[r²SCAN] S at the Σ3 (111)[1-10] symmetric tilt grain boundary in bcc W, most stable site, one solute atom per 0.70 nm²: shortest S-W distance from the solute = 2.23 Å, Bader charge of the S solute = -1.25 e, Voronoi volume of the S solute = 13.1 Å³